Formula & Symmetry & Case & Method & Remark & Result & expt. \\
\hline
LaCu2Ga3 & P6/mmm & - & optB88-vdW & - & volume 17.8 Å³/atom & - \\
V2Os & P-3m1 & on the lattice of Nb2Os & SevenNet-l3i5 (machine-learned potential) & without LO-TO splitting & highest zone-center phonon frequency 152 cm-1 & - \\
Sn5C3 & R3m & - & HSE06 & - & formation energy 0.71 eV/atom & - \\
GaAl2PAs2 & P3m1 & ε_biax = -1.2% in the (0001) plane & PBEsol & - & calculated band gap 1.05 eV & - \\
CuNiSn4 & R-3m & - & SevenNet-l3i5 (machine-learned potential) & without LO-TO splitting & highest zone-center phonon frequency 116 cm-1 & - \\
CdO & Fm-3m & - & SCAN & - & calculated band gap 0.00 eV & optical gap = 2.1 eV (mostly optical gaps, may exceed electronic gap) \\
MgAu3 & I4/mmm & lattice parameters set to TiAu3 values & r²SCAN+SOC & - & density of states within about 0.2 eV of the Fermi level 0.274 states/eV per atom; mean Fermi velocity 12.51 10⁵ m/s & - \\
Sr2AgSb & R-3m & - & rMS-RPBEl & - & formation energy -0.68 eV/atom & - \\
Zr2Si & I4/mcm & -0.8% biaxial strain in the (001) plane & PBEsol & - & density of states within about 0.2 eV of the Fermi level 0.532 states/eV per atom; energy relative to the unstrained cell 2.071 meV/atom; mean in-plane stress, positive in tension -2.050 GPa & - \\
TiN & P-6m2 & - & r2SCAN & - & lowest optical phonon at the zone centre (negative if imaginary) 477.3 cm⁻¹ & - \\
Nb2MoZn & P4/mmm & - & BLYP & - & formation energy -0.05 eV/atom & - \\
MgLa2SiO6 & I4/m & - & MACE-MPA-0 (machine-learned potential) & - & volume 11.3 Å³/atom & - \\
ordered Ga0.5Al0.5Te0.5S0.5 & P3m1 & - & GAM & doubtful & mean electronic relative permittivity 7.099; long-wavelength refractive index (mean over directions) 2.664 & - \\
ordered Sn0.5Ge0.1Si0.4 & Imm2 & - & LAK & - & mean electron effective mass 0.16 m_e & - \\
Y4C2SbAs & P-6m2 & - & optB88-vdW & - & volume 21.3 Å³/atom & - \\
ordered ZnS0.5Se0.25Te0.25 & Cm & - & PBEsol & - & transverse speed of sound in a polycrystal 2.393 km/s; elastic Debye temperature 284.1 K & - \\
ordered Ba0.5Sr1.5MgSb0.5As1.5 & Cm & - & PBEsol & - & hole mass (harmonic mean over directions) 0.355 m_e; shear modulus (Hill average) 23.27 GPa; Young's modulus (Hill average) 58.34 GPa; highest zone-centre vibration of the computed cell 267.4 cm⁻¹; energy of mixing from BaSr3Mg2Sb4 and BaSr3Mg2As4 in the Cm structure 5.614 meV/atom; Poisson's ratio (Hill average) 0.254 & - \\
MgIn8 & I4/mmm & - & HSE12s & - & volume 25.9 Å³/atom & - \\
Pt2AgZn & P4/mmm & at 6 GPa & HISS & without LO-TO splitting & highest zone-center phonon frequency 233 cm-1 & - \\
PbSi4C4Sn & P3m1 & lattice parameters set to GeSi4C4Sn values & PET-OMat-S (machine-learned potential) & without LO-TO splitting & highest zone-center phonon frequency 917 cm-1 & - \\
Li2CuGaF6 & C2/m & - & r²SCAN+D4 & - & formation energy -2.63 eV/atom & - \\
GeHfO4 & C2221 & - & r2SCAN & without LO-TO splitting & highest zone-center phonon frequency 1033 cm-1 & - \\
ZrVS3Te & P3m1 & - & r²SCAN+rVV10 & - & net magnetic moment 0.20 μB/atom & - \\
Sb3Se2 & I4/mmm & - & rVV10 & - & volume 27.9 Å³/atom & - \\
BaAg2F8 & I422 & - & r2SCAN & - & formation energy -2.05 eV/atom & - \\
SnSi2P3 & P1 & - & r²SCAN+rVV10 & - & density 3.288 g/cm³; mean distance to the nearest neighbour 2.304 Å; lattice constant a 6.310 Å; lattice constant b 6.311 Å; lattice constant c 8.121 Å; mean distance from Sn to its 3 nearest neighbours 2.528 Å & - \\
LaAgCdSb2 & P3m1 & under 2 GPa pressure & HSE06 & - & calculated band gap 0.50 eV & - \\
In4S4TeSe & Imm2 & - & PBEsol & - & shear modulus (Hill average) 10.68 GPa; Young's modulus (Hill average) 26.50 GPa; highest zone-centre vibration of the computed cell 336.9 cm⁻¹; energy of mixing from In2S2Te and In2S2Se in the I41md structure 1.000 meV/atom; Poisson's ratio (Hill average) 0.240; longitudinal speed of sound in a polycrystal 2.702 km/s & - \\
Hf2Ti2SSe7 & P3m1 & -1% biaxial strain in the (0001) plane & r²SCAN+D3(BJ) & - & lowest optical phonon at the zone centre (negative if imaginary) 16.81 cm⁻¹ & - \\
SnGe3Pb8 & P3m1 & - & r2SCAN & without LO-TO splitting & highest zone-center phonon frequency 171 cm-1 & - \\
ordered AlAs0.8Sb0.2 & Imm2 & - & PBEsol+D3(BJ) & - & mean electron effective mass 0.32 m_e & - \\
CdMnSe2 & Pmm2 & - & PBEsol+DMFT & not the ground state & largest lasting moment of a d shell in the paramagnet 4.829 μB; largest instantaneous moment of a d shell 4.846 μB & - \\